DFT results

Sn2P2Se6 (space group P21/c), S on Se's site, site 4e at 0.1 0.19 0.94, in the growth that favours it most
functional: r²SCAN+rVV10 with HSE06 band edges
remark: further charges may be stable
formation energy (EF = Eg/2): -0.06 eV